DFT results

AM05 predicts that the Pb_In defect (next to 4 As and 2 P) in AsIn3P2 [I4/mmm] (6.67% Pb substitution) has a DOS within ~0.4 eV of EF of 0.491 states/eV per atom.
PBE predicts that a (11-20)-oriented AgF2H surface [R-3m] (3.7 Å thick film) has an ionization potential of 6.42 eV.
PBE+D3(BJ) gives the neutral Se_S defect in MoS2Se2W [P-6m2] (24-atom cell, chemical potentials of the pure elements) an energy of formation of 0.45 eV.
r²SCAN gives the neutral v_As defect (next to 1 Ga and 3 In) in As3GaIn2 [Cm] (30-atom simulation cell) a mean radial displacement of the defect's first coordination shell (positive outward) of -0.232 Å and a largest host-atom relaxation distance of 0.577 Å.
PBE predicts that a (010)-oriented Si4TaW surface [Cmmm] (11.9 Å thick film) has a specific surface energy of 2.22 J m-2.
PBEsol gives Ga2NP [P3m1] a DOS within ~0.4 eV of EF of 0.071 states/eV per atom.
PBEsol gives a (10-10)-oriented CrF3 surface [R-3c] (7.1 Å thick film) a conduction band minimum below the vacuum level of 5.81 eV.
PBE gives the (10-10) surface of hexagonal YPdAl [P-62m] (12.4 Å film) a work function φ of 3.04 eV.
PBE gives the Ge_As defect (next to 3 Bi) in As5Bi3 [R3m] (10% Ge substitution) an a-axis length of 8.231 Å.
PET-MAD-S 1.6+D3(BJ) (machine-learned potential) predicts that Cs2NbO12SbW2 [C2/m] has a Hill shear modulus of 84.89 GPa, a Young's modulus (Voigt–Reuss–Hill average) of 206.3 GPa, a highest Γ-point phonon frequency of the simulation cell of 918.8 cm⁻¹, a Poisson's ratio (Hill) of 0.215, a longitudinal acoustic velocity (polycrystalline average) of 6.111 km/s and a transverse sound velocity vt of the polycrystalline aggregate of 3.682 km/s.
r²SCAN gives the Hg_Al defect (11-fold site) in Al3Cu2 [P-3m1] (+1.6% biaxial strain in the (0001) plane, 1/27 doping) a DOS within ~0.4 eV of EF of 0.251 states/eV per atom.
PBE predicts that L1₂-ordered AgPd3 (remark: doubtful) has an enthalpy of mixing ΔH_mix with respect to pure Fm-3m silver and Fm-3m palladium of -12.56 meV atom⁻¹.
PBE+D3(BJ) gives a neutral Te vacancy (site 2 of 3) in BiTe [P-3m1] (36-atom cell, Bi-rich) (remark: doubtful) an energy of formation of 1.57 eV.
LAK gives the (11-20) surface of Cs2BrCl [R-3m] (10.0 Å film) a conduction band minimum below the vacuum level of 1.14 eV.
PBEsol gives a (110)-oriented chalcopyrite AgGaSe2 surface [I-42d] (8.6 Å thick film) an ionization potential of 5.64 eV.
PBEsol predicts that a neutral vanadium-on-germanium antisite defect in Ge3V [Pm-3n] (32-atom simulation cell) (remark: doubtful) has a DOS within ~0.4 eV of EF of 0.728 states/eV per atom, a DOS spin polarization near EF of -2.68 %, a net spin magnetization integrated over the cell of 8.891 Bohr magnetons and a highest spin magnetic moment among all atomic sites of 1.241 Bohr magnetons.